Compound	Space group	Case	Method	Result
Cd$_{3}$SeTe$_{2}$	No. 156	-	PBE	volume per atom 34 Å^3/atom
ScTlS2	P63/mmc	+2% biaxial strain in the (10-10) plane, other dimensions held	r²SCAN	average nearest-neighbor distance 2.769 Å; shortest Tl–X distance (X in the first shell) 3.248 Å; distance from Tl to its farthest first-shell neighbor 3.264 Å